First-principles data

AgAuTe2 (Immm, #71) | r2SCAN+rVV10 | wavelength (dip in reflectance): 410 nm | reflectance (dip in reflectance): 37 %
B2C2Tb (P4/mbm, #127) | r²SCAN | wavelength (dip in reflectance): 440 nm | reflectance (dip in reflectance): 20 %
SrIr2As2 (I4/mmm) | r²SCAN | wavelength (dip in reflectance): 500 nm | reflectance (dip in reflectance): 35 %
CoFe2 (Cmcm, #63) | r²SCAN | wavelength (dip in reflectance): 440 nm | reflectance (dip in reflectance): 50 %
rock-salt LaO (Fm-3m) | r²SCAN | wavelength (dip in reflectance): 410 nm | reflectance (dip in reflectance): 13 %
InMgPd (I4mm, #107) | r²SCAN | wavelength (dip in reflectance): 740 nm | reflectance (dip in reflectance): 57 %
Sc4ZrNi5 (P4/mmm) | r²SCAN | wavelength (dip in reflectance): 480 nm | reflectance (dip in reflectance): 36 %
NdOs4Sb12 (Im-3, #204) | r²SCAN | wavelength (dip in reflectance): 610 nm | reflectance (dip in reflectance): 45 %
Al2Pd4ScY (P-6m2, #187) | r²SCAN | wavelength (dip in reflectance): 530 nm | reflectance (dip in reflectance): 32 %
Pt2Si3 (P63/mmc) | r²SCAN | wavelength (dip in reflectance): 480 nm | reflectance (dip in reflectance): 40 %
pyrite-type N2Pd (Pa-3, #205) | r²SCAN | wavelength (dip in reflectance): 520 nm | reflectance (dip in reflectance): 47 %
La5PTe4 (I4/mmm, #139) | r2SCAN+rVV10 | wavelength (dip in reflectance): 670 nm | reflectance (dip in reflectance): 13 %
BiC2GaSc4 (P-6m2, #187) | r²SCAN | wavelength (dip in reflectance): 400 nm | reflectance (dip in reflectance): 36 %
CoScTi (P4/nmm, #129) | r²SCAN | wavelength (dip in reflectance): 520 nm | reflectance (dip in reflectance): 41 %
Cu5Lu (F-43m, #216) | r²SCAN | wavelength (dip in reflectance): 740 nm | reflectance (dip in reflectance): 50 %
CrPt2Rh (P4/mmm, #123) | r²SCAN | wavelength (dip in reflectance): 600 nm | reflectance (dip in reflectance): 61 %
SbSc2Zn (Amm2, #38) | r²SCAN | wavelength (dip in reflectance): 720 nm | reflectance (dip in reflectance): 37 %
SrIn3 (Cmcm) | r²SCAN | wavelength (dip in reflectance): 460 nm | reflectance (dip in reflectance): 63 %
PPtS2Y4 (P2/m, #10) | r²SCAN | wavelength (dip in reflectance): 640 nm | reflectance (dip in reflectance): 19 %
Co2GaY (R-3m, #166) | r²SCAN | wavelength (dip in reflectance): 700 nm | reflectance (dip in reflectance): 54 %
BaCa2SrZn (P4/mmm, #123) | r²SCAN | wavelength (dip in reflectance): 550 nm | reflectance (dip in reflectance): 51 %
In2Mg5Si2 (Cmce, #64) | r²SCAN | wavelength (dip in reflectance): 560 nm | reflectance (dip in reflectance): 61 %
ordered CuTe0.5S0.5 (P-4m2, #115) | r²SCAN | wavelength (dip in reflectance): 400 nm | reflectance (dip in reflectance): 8 %
DyInRh (P-62m, #189) | r²SCAN | wavelength (dip in reflectance): 610 nm | reflectance (dip in reflectance): 45 %
Ru5W (Amm2, #38) | r²SCAN | wavelength (dip in reflectance): 690 nm | reflectance (dip in reflectance): 65 %
AuHfZn11 (C2/m, #12) | r²SCAN | wavelength (dip in reflectance): 490 nm | reflectance (dip in reflectance): 57 %
N2ScTi (R-3m, #166) | r²SCAN | wavelength (dip in reflectance): 600 nm | reflectance (dip in reflectance): 18 %
MgPd6Si4 (P-6m2) | r²SCAN | wavelength (dip in reflectance): 510 nm | reflectance (dip in reflectance): 47 %
CaPtSr (Pnma, #62) | r²SCAN | wavelength (dip in reflectance): 430 nm | reflectance (dip in reflectance): 26 %
CuGe4Pt2 (R-3m, #166) | r²SCAN | wavelength (dip in reflectance): 510 nm | reflectance (dip in reflectance): 56 %
B3Rh2Sc (Cmcm, #63) | r²SCAN | wavelength (dip in reflectance): 450 nm | reflectance (dip in reflectance): 45 %
Sc2RuPdGa4 (Amm2) | r²SCAN | wavelength (dip in reflectance): 540 nm | reflectance (dip in reflectance): 46 %